First-principles data

Compound  Space group  System  Theory  Remark  Result  expt.
LiK₂CsCl₄  Cmmm, no. 65  -  r2SCAN+D3(BJ)  -  orientationally averaged electronic relative permittivity ε_r,∞ 2.466; polarization-averaged long-wavelength refractive index 1.570  -
CsSiS₃  P1̄, no. 2  -  DFT (PBEsol)  -  enthalpy of formation -0.94 eV/atom  -
AgTi₂  I4/mmm, no. 139  -  DFT (r2SCAN)  -  V/N 17.1 Å³/atom  -
Al₄Ni₂TaTi  Pmm2, no. 25  -2% uniaxial strain along [001]  EAM (force field)  doubtful: it relaxed to a cell whose proportions differ from the given one's by over 8%  ΔE vs. the undeformed cell 1.152 meV per atom; uniaxial stress (+ tensile, − compressive) -1.234 GPa  -
Ag3Al  Pm-3m  -  DFT (r2SCAN)  -  density of states N(E) averaged over approximately E_F ± 0.2 eV 0.282 states/eV per atom; mean magnitude of the group velocity on the Fermi surface 12.37 10⁵ m/s; directionally averaged bare plasma frequency 8.535 eV; direction-averaged ρλ 8.852 10⁻¹⁶ Ω m²  -
ordered KI₁.₅Br₀.₅  C2/m, no. 12  -  DFT (PBEsol)  -  orientationally averaged electronic relative permittivity ε_r,∞ 3.429; polarization-averaged long-wavelength refractive index 1.852  -
Li₂CsN  P1, no. 1  -  DFT (r2SCAN)  -  hole eff. mass (directional harmonic avg.) 1.492 m₀  -
Sr₂BN₂Br  R3̄m, no. 166  -  DFT (PBEsol)  doubtful: two programs disagree under PBEsol  orientation-averaged phonon thermal conductivity at 300 K 4.542 W m-1 K-1; κ_lat ⊥ c at 300 K 5.424 W m-1 K-1; orientation-averaged phonon thermal conductivity at 300 K for isotopically pure material 4.589 W m-1 K-1  -
ZnC₂N₂S₂  C2/m, no. 12  -  rVV10  -  average distance from the Zn site to its 2 nearest neighbors 1.967 angstrom  -
K₂Mg₂SbBi  P4mm, no. 99  -  r2SCAN+rVV10  -  average electron effective mass 0.13 m₀  -
ordered Sn₀.₅Ge₀.₅  C2/m, no. 12  -  DFT (r2SCAN)  doubtful: it relaxed to a cell whose proportions differ from the given one's by over 8%  V/N 23.3 Å³/atom  -
ordered Hg₀.₂Zn₀.₈Te  I4̄m2, no. 119  at 4 GPa  Stillinger-Weber (force field)  without LO-TO splitting  maximum zone-center phonon frequency (no LO-TO splitting) 293 1/cm  -
Hf2RhZn  P4/mmm  -  rMGGAC  -  density of states N(E) averaged over approximately E_F ± 0.2 eV 0.564 states/eV per atom; mean magnitude of the group velocity on the Fermi surface 4.420 10⁵ m/s  -
SbSeO  I4/mmm, no. 139  on the lattice of SbSO  DFT (LDA)  -  density of states N(E) averaged over approximately E_F ± 0.2 eV 0.132 states/eV per atom  -
Zn₂Cd₂BeSe₅  Imm2, no. 44  -  DFT (PBEsol)  -  average electron effective mass 0.10 m₀  -
GaInZn₄O₇  P6₃/mmc, no. 194  -3.6% biaxial strain in the (11-20) plane  DFT (PBEsol)  -  frequency of the lowest Γ-point optical mode (negative values denote imaginary frequencies) 22.13 1/cm  -
ZnPbO₂  Pnma, no. 62  at 8 GPa  B3LYP  without LO-TO splitting  maximum zone-center phonon frequency (no LO-TO splitting) 589 1/cm  -
Bi₂MgSr₂  Cmc2₁, no. 36  -  DFT (PBEsol)  -  K_0 29 GPa  -
AlNiMoTi  F4̄3m, no. 216  -  optB88-vdW  -  V/N 14.2 Å³/atom  -
ordered W₀.₇₅Mo₀.₂₅Se₂  P6̄m2, no. 187  +2.4% biaxial strain in the (0001) plane  GFN1-xTB (tight binding)  doubtful: it relaxed to a cell whose proportions differ from the given one's by over 8%  frequency of the lowest Γ-point optical mode (negative values denote imaginary frequencies) 13.25 1/cm  -
Al₃ScMg₂O₈  R3̄m, no. 166  -  hybrid DFT (HSE06)  -  calculated electronic band gap 6.36 eV  -
In₂Ga₂Te₅Se  Cm, no. 8  -  PET-OMat-S+D3(BJ) (machine-learned potential)  without LO-TO splitting  maximum zone-center phonon frequency (no LO-TO splitting) 237 1/cm  -
MgCd₆Se₃Te₄  R3m, no. 160  -  hybrid DFT (HSE06)  -  calculated lowest direct bandgap 1.090 eV  -
ordered Sc₀.₇₅Al₀.₂₅N  Cmmm, no. 65  -0.5% biaxial strain in the (001) plane  DFT (r2SCAN)  -  ΔE vs. the undeformed cell 0.979 meV per atom; mean in-plane stress (negative in compression) -2.555 GPa  -
IrMoGeSi  P4mm, no. 99  -  r2SCAN+SOC  -  density of states N(E) averaged over approximately E_F ± 0.2 eV 0.537 states/eV per atom; mean magnitude of the group velocity on the Fermi surface 4.892 10⁵ m/s  -
fcc gold  -  -1.5% biaxial strain in the (111) plane  DFT (PBEsol)  -  intrinsic resistivity at 300 K 2.3 micro-ohm cm  unstrained Au (Fm-3m): resistivity 2.3 μΩ cm (298 K)
HfSc₂MgO₆  R3̄, no. 148  -  HSEsol  -  K_0 131 GPa  -
AlB₄N₅  I4̄m2, no. 119  +2% uniaxial strain along [110]  DFT (PBEsol)  -  frequency of the lowest Γ-point optical mode (negative values denote imaginary frequencies) 242.1 1/cm; orientation-averaged phonon thermal conductivity at 300 K 230.3 W m-1 K-1; κ_lat ⊥ c at 300 K 283.6 W m-1 K-1; orientation-averaged phonon thermal conductivity at 300 K for isotopically pure material 266.6 W m-1 K-1  -
Rb2HfBr6  Fm-3m  -  DFT (PBEsol)  -  K_0 12 GPa  -
ZnCu₂SiSe₂Te₂  Fmm2, no. 42  -  DFT (PBEsol)  without LO-TO splitting  maximum zone-center phonon frequency (no LO-TO splitting) 366 1/cm  -
SnPbSeS  Pmm2, no. 25  +1% biaxial strain in the (100) plane  DFT (PBEsol)  -  frequency of the lowest Γ-point optical mode (negative values denote imaginary frequencies) -97.65 1/cm  -
paramontroseite VO2  Pnma  +5.4% shear strain between [001] and [100]  TPSS  -  total magnetic moment per atom 0.33 μB/atom  -